{"formula": "Ni2Pt8Cu3Zn2Al", "sg": "P4/mmm", "case": "(101) surface", "xc": "r²SCAN", "r2SCAN-calculated energy of nondissociative adsorption of H2O [eV]": -0.63}
{"formula": "Ti2TaNbAu2N2", "sg": "P21/m", "case": "(001) surface", "xc": "r²SCAN", "r2SCAN-calculated energy of nondissociative adsorption of H2O [eV]": -0.30}